Within r²SCAN, Si on In's site at the P core of the perfect 60° dislocation in InP [F-43m] (Burgers vector 1/2⟨110⟩, line along ⟨110⟩, glide plane (111), core structure: glide set, with a 5/7 ring and a single period, one defect per 16.7 Å of line) is found to have a shortest interatomic distance to Si at the core in charge state +1 of 2.24 Å, a Löwdin charge on Si at the dislocation core in charge state +1 of 0.47 e, a distance r from the core center, most stable site, charge state +1 of 3.0 Å and a ΔV/V (Voronoi) of its most favorable site in the clean core (q = +1) of -6.5 %. Within r²SCAN, Si on C's site at the C core of the Lomer edge dislocation in SiC [F-43m] (Burgers vector 1/2⟨110⟩, line along ⟨110⟩, glide plane (001), core structure: 5/7 ring, one defect per 12.3 Å of line) (remark: the crystal between the cell's cores is strongly sheared) is found to have a shortest interatomic distance to Si at the core in charge state 0 of 2.19 Å, a Löwdin charge on Si at the dislocation core in charge state 0 of -0.13 e, a distance r from the core center, most stable site, charge state 0 of 4.3 Å and a ΔV/V (Voronoi) of its most favorable site in the clean core (q = 0) of 10.1 %. Si on Sb's site at the Ga core of the 30° Shockley partial in GaSb [F-43m] (Burgers vector 1/6⟨112⟩, line along ⟨110⟩, glide plane (111), core structure: glide set, with its core atoms paired along the line, one defect per 17.3 Å of line) was studied in r²SCAN, where its nearest-neighbor distance of Si in bulk, q = -1 equals 2.42 Å and its Lowdin charge of Si, bulk defect in charge state -1 equals -0.01 e.